DFT results

## Si0.5Ge0.5(001) channel strained to Si with HfO2/SiO2 as gate dielectric, Si atom (bonded to 2 O at 1.63 Å, 1 Ge at 2.34 Å and 1 Si at 2.34 Å; 0.6 Å into the Si0.5Ge0.5 from the Si0.5Ge0.5/SiO2 interface at the channel's upper face) in a stack
r2SCAN ΔSCF on HSE06 geometries results
remark: atoms' shifts narrowly missed their lab check; one small model of the interface; the alloy is an ordered stand-in; the frozen core made Si's shifts 12% too large in test molecules
Si 2p CLS vs. mean BE inside Si0.5Ge0.5: 1.57 eV

## zinc-blende GeSi in F-43m, Li on Si's site
r²SCAN results
remark: this charge state isn't settled
Q_Bader(Li), q = -1: 0.82 e

## Co(CH2CHCH2) adsorbed on Al/Co-terminated CoAl(110)
rev-vdW-DF2 results
remark: the program warned about an electronic state
Bader net charge Q_ads: -0.27 e
work function change upon adsorption at one adsorbate per 0.91 nm²: -0.66 eV
upper end of the adsorbate's harmonic vibrational spectrum: 3111 cm⁻¹

## beta-gallium oxide, manganese substitutional on gallium (MnGa), charge 0, spin 2, on the Ga site with 6 O at a mean 2.00 Å, about C1 symmetry, nucleus: O with 2 Ga at 1.81 to 1.90 Å and 1 Mn at 2.07 Å, 2.07 Å from the atom with the most spin
r2SCAN on HSE06 geometries results
remark: the sign means little, as η is near 1
¹⁷O CQ: -4.26 MHz

## polar orthorhombic (Pca21) HfO2 with Sr on 3.12% of the cation sites and compensating vacancies on 1.56% of the O sites, (001) film at -1% biaxial strain, one quasi-random Hf31SrO63 cell, single domain, axis 1 the long one and 3 along the polarization as counted from fluorite
LDA results
remark: not checked against measurements
elastic stiffness C11: 438 GPa
elastic stiffness C22: 394 GPa
elastic stiffness C33: 400 GPa
elastic stiffness C23: 140 GPa
elastic stiffness C13: 144 GPa
elastic stiffness C12: 186 GPa

## pair of neutral F and Fe atoms in vacuum, lowest electronic state found, the interaction energy over the bare nuclei's repulsion
scalar-relativistic r2SCAN results
remark: not checked against measurements
screening function χ at an internuclear separation of 0.9 Å: 0.0128
screening function χ at an internuclear separation of 1 Å: 0.00824
screening function χ at an internuclear separation of 1.1 Å: 0.00468
screening function χ at an internuclear separation of 1.2 Å: 0.00205
screening function χ at an internuclear separation of 1.3 Å: 0.000261
screening function χ at an internuclear separation of 1.4 Å: -0.000926

## amorphous In-Ga-Zn oxide (In:Ga:Zn = 1:1:4), O atom (bonded to 1 Ga and 2 Zn; 3.66 Å from the defect) at an O vacancy holding one H (charge +1; as H on metal; the missing O was bonded to 1 Ga and 2 Zn; nearest metals Zn at 1.9 Å, Ga at 1.9 Å, Zn at 2.3 Å, Zn at 3.5 Å and In at 3.6 Å)
HSE06 on r2SCAN geometries results
remark: such values missed their lab check; a learned potential made the glass
C_Q(¹⁷O): 4.25 MHz

## Br-substituted a-HfO2 (initially bare, 5.0 O nm⁻² replaced, 2 Br for each), reaction O(surface) + 2 HBr(g) → 2 Br(surface) + H2O(g), 1.20 nm² cell
r2SCAN+rVV10 results
remark: not checked against measurements; a rebuilt layer, which a real surface needn't reach; one patch of a glass that a learned potential made
cumulative average reaction energy up to this coverage, starting from zero: -1.35 eV
ΔEr averaged over the coverage interval starting at 2.5 nm⁻² and ending at this coverage: -0.65 eV

## amorphous Al2O3 with 7.2 OH per nm², C atom (bonded to 3 H and C) of intact adsorbed butanal, coverage 0.90 per nm²
r2SCAN+rVV10 results
remark: one small patch, and a learned potential made the glass; the surface is metastable, as it has a lower form
C-H bond distance: 1.09 Å
internuclear distance of the carbon-carbon bond: 1.53 Å
z − z(top heavy atom of the adsorbate-free surface): 1.1 Å

## aqueous conversion of [Ce(C2H4O2)(OH)(H2O)7]³⁺ (capped square antiprismatic, singlet, ligand bound by 1 carboxyl O, protonated at carboxyl O) to [Ce(C2H3O2)(H2O)8]³⁺ (capped square antiprismatic, singlet, ligand bound by 1 carboxyl O), balanced by liquid water; ligand, in any protonation state: acetate
ωB97M-V/SMD//B3LYP-D4 with 12 explicit outer waters and a learned potential's vibrations results
remark: not checked against measurements; unsure by about 10 kJ/mol
standard free energy change ΔG° at 25 °C: 21.0 kJ mol⁻¹

## clean TiN(100) surface, reaction Mo(NtBu)2(NMe2)2 → Mo(NtBu)2(NMe2)* + NMe2* (Mo(NtBu)2(NMe2)2 = bis(tert-butylimido)bis(dimethylamido)molybdenum) at a full inhibitor layer of aniline (bound by aniline → C6H6N* + ½ H2; 4.5 per nm²), less one molecule per cell,, 1.78 nm² cell
r2SCAN+rVV10 results
remark: not checked against measurements; other bonds change too; the inhibitors move aside, over an unknown barrier
reaction energy from the separated reactants to the adsorbed products: 0.49 eV

## monoclinic InAl7N8 in #8, titanium substitutional on aluminum (TiAl), an ordered alloy, on the 4b site with 4 N neighbours at a mean 1.90 Å
HSE06 results
remark: this method missed its lab check
highest stable charge state: 1 e
lowest stable charge state: 0.00 e

## [Cr(C3H4N2)(OH)(H2O)4]2+ in water, octahedral, quartet, ligand bound by 1 ring N, protonated at ring N; ligand, in any protonation state: imidazole
B3LYP-D4/C-PCM with no outer waters results
maximum harmonic vibrational wavenumber: 3810 cm⁻¹

## Ir/Ir(111), single adatom at an A-type step with alternating Ir and Mg edge atoms
transition-state theory on RPBE with r2SCAN+rVV10's prefactor results
remark: the same calculation in r2SCAN+rVV10 missed its lab check on barriers; the adatom is metastable, as it's lower once it enters or rearranges the surface; the added element's arrangement is assumed
rate constant k(25 °C) per path for hops along the step's lower edge: 2.2e-10 s⁻¹
rate constant k(100 °C) per path for hops along the step's lower edge: 6.4e-06 s⁻¹
rate constant k(250 °C) per path for hops along the step's lower edge: 0.79 s⁻¹
rate constant k(400 °C) per path for hops along the step's lower edge: 520 s⁻¹

## reactant complex for the gas-phase reaction of HfI4 with Si(O)(OSiH3)2 to form Hf(OSiI(OSiH3)2)I3, singlet; second reactant: a molecular model of a silanone, which is an Si=O; surface modeled: silica
r2SCAN-D4//ωB97X-D3(BJ) results
remark: not checked against measurements
enthalpy at 298 K with respect to the infinitely separated reactants: -76.9 kJ mol⁻¹

## yttrium- and chlorine-doped TiO2 anatase (1 Y in place of titanium and 1 Cl in place of oxygen in 8 formula units), lowest arrangement found, stress-free
LDA results
remark: the same calculation in r2SCAN+rVV10 missed its lab check; these methods wrongly put other TiO2 phases below rutile
total-energy difference (this phase minus rutile): 76.6 meV per formula unit

## intermediate of the gas-phase ligand exchange InCp + AlH3 → InH + AlH2Cp, singlet, with both the old and the new bonds
ωB97X-D3(BJ) results
Al-C bond distance (bond that forms during the reaction): 2.06 Å
Mayer bond order of the Al–C bond formed in the reaction: 0.99

## aqueous cleavage of the Si-O bond of SiF2-O in the ring SiF2O(SiH2O)3 (a cluster model of SiO2) by HF, 3 further explicit waters, etchant at 1 mol/L, associative path
ωB97M-V/SMD//B3LYP-D4 results
remark: this method missed its lab check
electronic energy ΔE of the third reaction intermediate (adduct) measured from the separated reactants: -48.0 kJ mol⁻¹
electronic energy of the fourth intermediate (an adduct) with respect to the isolated reactants: -48.2 kJ mol⁻¹
electronic energy of the fourth transition state (Si–O bond breaking) with respect to the isolated reactants: -30.2 kJ mol⁻¹
electronic energy of the exit-channel complex relative to the separated-reactant asymptote: -44.2 kJ mol⁻¹

## adsorbate-free W (110) facet, N atom (in N2; bonded to N, and to 3 W of the surface; one of 2 alike) of reacted N2O (split into N2 (on W) and O (on W)), coverage 0.88 per nm²
r2SCAN ΔSCF on r2SCAN+rVV10 geometries results
remark: not checked against measurements; other products may be lower
N 1s core-level shift vs. N-bonded N in gaseous N2O (adsorbate-free surface work function added to the binding energy): -5.17 eV
initial-state contribution to the N 1s core-level shift relative to N bonded to N in gas-phase N2O (work function of the adsorbate-free surface added): 0.24 eV
final-state contribution to the N 1s core-level shift relative to N bonded to N in gas-phase N2O after adding the work function of the adsorbate-free surface: -5.41 eV

## cyclo[CH(SiCl2)CHCHCHCH]* → cyclo[CH(SiCl)CHCHCHCH]* + Cl* on Ru/Si-terminated CsCl-type RuSi(110)
harmonic transition-state theory on optB88-vdW//rev-vdW-DF2 results
remark: the same calculation in rev-vdW-DF2 missed its lab check on barriers
log10 k_fwd (s⁻¹) at 200 °C: 5.6
log10 k_fwd (s⁻¹) at 300 °C: 6.9
log10 k_fwd (s⁻¹) at 400 °C: 7.7
log10 of the site-normalized backward rate constant in s⁻¹ at unit coverages, 300 °C: 9.5

## a-InGaZnO4 (cooling rate 270 K/ps), O atom (bonded to 2 In, 1 Ga and 1 Zn; to 2 In and 1 Zn without the defect; 3.31 Å from the defect) at interstitial H (charge -1; as a hydroxyl; nearest metals Zn at 2.4 Å, Zn at 2.4 Å, In at 2.5 Å, Ga at 2.6 Å and In at 2.6 Å)
LAK on r2SCAN geometries results
remark: such values missed their lab check; a learned potential made the glass; metals trap two of the electrons, and in HSE06 such forms are almost never as stable as charge +1
C_Q(¹⁷O): -1.21 MHz

## Si2H6/Si(100)-p(2×2), clean surface with buckled dimers, coverage 0.85 per nm², intact
RPBE-D3//r2SCAN+rVV10 results
remark: the same calculation in r2SCAN+rVV10 missed its lab check; at best metastable, as a reacted form is lower in r2SCAN+rVV10
adsorption energy (negative if bound): -0.47 eV

## Nb_Mo in free-standing monolayer 2H-MoSe2
r2SCAN+rVV10 with spin–orbit coupling results
remark: such values missed their lab check
(1-/0) defect level above the top of the valence band: 0.39 eV
(1-/0) defect level below the bottom of the conduction band: 1.07 eV
position of the 0/-1 defect transition level relative to E_vac: -5.09 eV

## C-type scandium oxide, interstitial carbon (C_i)
r2SCAN with HSE06 band edges results
remark: a lower state may be missing; the host's gap may be too narrow
(1+/2+) defect level above the top of the valence band: 3.02 eV
(1+/2+) defect level below the bottom of the conduction band: 2.67 eV
(0/1+) defect level above the top of the valence band: 3.65 eV
(0/1+) defect level below the bottom of the conduction band: 2.04 eV